First-principles data

We ran harmonic transition-state theory on RPBE//rev-vdW-DF2 on the reaction Ir(acac)(CO)2* → Ir(CH3C(O)CC(CH3)O)(CO)2* + H* on Ir(211) precovered with 1.6 acac per nm² (1.82 nm² cell, acac: acetylacetonate) (remark: the layer rearranges into a higher form than its reference, and a lower one may exist; the layer has a lower arrangement that the search missed; the search may have missed a lower arrangement of the layer; may be too fast, as any rise to the separated fragments isn't counted) and found that its base-10 logarithm of the forward reaction rate constant in s⁻¹ at 200 °C is 13.0, its base-10 logarithm of the forward reaction rate constant in s⁻¹ at 300 °C is 13.1 and its base-10 logarithm of the forward reaction rate constant in s⁻¹ at 400 °C is 13.1.

When the NH(a) → H(a) + N(a) dissociation step on the Rh(100) facet is calculated with harmonic transition-state theory on RPBE//rev-vdW-DF2, the base-10 logarithm of the forward reaction rate constant in s⁻¹ at 200 °C is 0.3, the base-10 logarithm of the forward reaction rate constant in s⁻¹ at 300 °C is 2.6, the base-10 logarithm of the forward reaction rate constant in s⁻¹ at 400 °C is 4.3 and the log10 of the reverse rate constant in s⁻¹ at 300 °C, per site at unit coverages is 2.8.

When the reaction AlH3(N(CH3)3)* → AlH3* + N(CH3)3* on Al-terminated θ-CuAl2(001) precovered with 0.5 iPr-amd per nm² (1.83 nm² cell, iPr-amd: N,N'-diisopropylacetamidinate) is calculated with harmonic transition-state theory on r2SCAN+rVV10//rev-vdW-DF2 (remark: the same calculation in rev-vdW-DF2 missed its lab check on clean surfaces' barriers; only an estimate, as no saddle converged; may be too fast, as any rise to the separated fragments isn't counted), the base-10 logarithm of the forward reaction rate constant in s⁻¹ at 200 °C is 4.9, the base-10 logarithm of the forward reaction rate constant in s⁻¹ at 300 °C is 6.4, the base-10 logarithm of the forward reaction rate constant in s⁻¹ at 400 °C is 7.5 and the log10 of the reactive sticking probability at 300 °C, assuming no blocking by the layer is 0.0.

We ran harmonic transition-state theory on rev-vdW-DF2 on the dissociation step N$_2$(a) → 2 N(a) over Ru(10$\bar{1}$5) with an adlayer of 8.9 NH per nm² (1.35 nm² cell) (remark: this method missed its lab check on clean surfaces' barriers; the barrier may be too high, as the path starts above the reactants' lowest state) and found that its base-10 logarithm of the forward reaction rate constant in s⁻¹ at 200 °C is 1.9, its base-10 logarithm of the forward reaction rate constant in s⁻¹ at 300 °C is 3.6, its base-10 logarithm of the forward reaction rate constant in s⁻¹ at 400 °C is 4.8 and its log10 of the reactive sticking probability at 300 °C, assuming no blocking by the layer is -10.7.

When the reaction Mo(CH2CHCH2)Cp(CO)2* → Mo(cyclo[CCHCHCHCH])(CH2CHCH2)(CO)2* + H* on Mo(321) precovered with 10.8 O per nm² (1.67 nm² cell) is calculated with harmonic transition-state theory on optB88-vdW//rev-vdW-DF2 (remark: the same calculation in rev-vdW-DF2 missed its lab check on clean surfaces' barriers; an adsorbed state may be short-lived; it may split as it lands; the barrier may be far too high, as the path may not begin at the reactant's lowest pose; may be too fast, as any rise to the separated fragments isn't counted), the base-10 logarithm of the forward reaction rate constant in s⁻¹ at 200 °C is 0.7, the base-10 logarithm of the forward reaction rate constant in s⁻¹ at 300 °C is 2.3 and the base-10 logarithm of the forward reaction rate constant in s⁻¹ at 400 °C is 3.5.

We ran harmonic transition-state theory on RPBE//rev-vdW-DF2 on the conversion of (acac)Al(CH$_3$CH(CH$_2$)CH$_3$)2* to (acac)Al(CH$_3$CH(CH$_2$)CH$_3$)* plus CH$_3$CH(CH$_2$)CH$_3$* on RuAl(110) terminated by both Al and Ru atoms (acac: acetylacetonate) (remark: the reactant is unbound in this method, so this means little) and found that its base-10 logarithm of the forward reaction rate constant in s⁻¹ at 200 °C is 5.7, its base-10 logarithm of the forward reaction rate constant in s⁻¹ at 300 °C is 6.9 and its base-10 logarithm of the forward reaction rate constant in s⁻¹ at 400 °C is 7.8.

We ran harmonic transition-state theory on optB88-vdW//rev-vdW-DF2 on *CH$_3$N → *CH$_3$ + *N on NiAl(100) (Al-terminated) (remark: the same calculation in rev-vdW-DF2 missed its lab check on barriers) and found that its base-10 logarithm of the forward reaction rate constant in s⁻¹ at 200 °C is -3.3, its base-10 logarithm of the forward reaction rate constant in s⁻¹ at 300 °C is -0.2, its base-10 logarithm of the forward reaction rate constant in s⁻¹ at 400 °C is 2.0 and its log10 of the reverse rate constant in s⁻¹ at 300 °C, per site at unit coverages is -10.0.

We ran harmonic transition-state theory on optB88-vdW//rev-vdW-DF2 on the reaction Sc(acac)3* → Sc(CH3C(O)CHC(CH2)O)(acac)2* + H* on Al/Sc-terminated Al3Sc(111) precovered with 4.9 CH3 per nm² (2.03 nm² cell, acac: acetylacetonate) (remark: the same calculation in rev-vdW-DF2 missed its lab check on clean surfaces' barriers; may be too fast, as any rise to the separated fragments isn't counted) and found that its base-10 logarithm of the forward reaction rate constant in s⁻¹ at 200 °C is 2.8, its base-10 logarithm of the forward reaction rate constant in s⁻¹ at 300 °C is 4.7 and its base-10 logarithm of the forward reaction rate constant in s⁻¹ at 400 °C is 6.0.